Computed values

Sn2Si3Ge5 (Cm), Al substituting for Sn (site 2 of 2), 1 in 6 | r²SCAN (remark: doubtful: it includes the strain energy of another functional's geometry) | energy of substitution: -0.25 eV
diamond-cubic germanium, substitutional gallium, 1/32 substitution | GGA-PBE (remark: doubtful) | energy of substitution: -0.01 eV
TiMoS2Se2 (P-6m2), Sc substituting for Ti, 1 in 4 | PBE+D3(BJ) | energy of substitution: -0.11 eV
211 MAX phase vanadium aluminum carbide, zinc incorporated on the aluminum sublattice, 1/8 substitution | SevenNet-l3i5 (machine-learned potential) | energy of substitution: 0.20 eV
Mg2CdPAs (No. 156), copper incorporated on the cadmium sublattice, 1/6 substitution | RPBE (remark: doubtful: it includes the strain energy of another functional's geometry) | energy of substitution: 0.24 eV
Ga2NbSbO8 (No. 8), silicon incorporated on the gallium sublattice (site 2 of 2), 1/8 substitution | r2SCAN+rVV10 | energy of substitution: -0.58 eV
ZrTi2VC4 (Pmmm), Mn substituting for V, 1 in 4 | revTPSS (remark: doubtful: it includes the strain energy of another functional's geometry) | energy of substitution: 1.69 eV
NiTe2 (nickel ditelluride) (No. 12), cobalt incorporated on the nickel sublattice, (10-10)-oriented, in-plane biaxial strain of -0.75%, 1 of 8 sites doped | MACE-MPA-0 (machine-learned potential) (remark: doubtful: it includes the strain energy of another functional's geometry) | energy of substitution: 0.07 eV
Ta5Ge3 (No. 69), indium incorporated on the germanium sublattice (9-fold site), 1/12 substitution | PET-OMAD-S (machine-learned potential) | energy of substitution: 2.33 eV
Ga2S2Te (No. 109), tin incorporated on the gallium sublattice, 1/12 substitution | LDA (remark: doubtful: it includes the strain energy of another functional's geometry) | energy of substitution: 1.72 eV
Ti4CN3 (No. 166), oxygen incorporated on the carbon sublattice, 1/4 substitution | r²SCAN | energy of substitution: -3.55 eV
ordered AlSe0.75S0.25 (No. 156), germanium incorporated on the aluminum sublattice (site 2 of 4), 1/16 substitution | r2SCAN+D3(BJ) | energy of substitution: 2.05 eV
K4HgP2 (R-3m), Ba substituting for K (10-fold site), 1 in 16 | PBE+D3(BJ) (remark: doubtful: it includes the strain energy of another functional's geometry) | energy of substitution: -0.38 eV
ordered Mg0.5Cd0.5Te (No. 115), sulfur incorporated on the tellurium sublattice, 1/16 substitution | GGA-PBE | energy of substitution: -0.51 eV
HfSn4S7Se3 (No. 1), tellurium incorporated on the selenium sublattice (site 1 of 3), 1/6 substitution | r2SCAN+rVV10 (remark: doubtful: it includes the strain energy of another functional's geometry) | energy of substitution: 0.66 eV
Nb6AlSiC4 (No. 187), zinc incorporated on the aluminum sublattice, 1/4 substitution | GGA-PBE | energy of substitution: 0.44 eV